Task: estimate the rev-vdW-DF2//r2SCAN+rVV10 result for the reaction O-H* + Zr(NEtMe)4 → O-Zr(NEtMe)3* + HNEtMe (first ligand exchange) on OH-terminated α-Al₂O₃(0001) with a bridging-OH coverage of 15.3 per nm² (1.37 nm² cell) (remark: r2SCAN+rVV10 missed its lab check on barriers; includes a rearrangement after desorption).
Answer: overall barrier (largest rise from any state to a later one, desorption included) 0.41 eV